First-principles data

Task: estimate the r2SCAN meta-GGA result for Ge1 Na1 O5 Ta1 (space group No. 15) (remark: without LO-TO splitting).
Answer: top zone-centre optical mode 958 cm^-1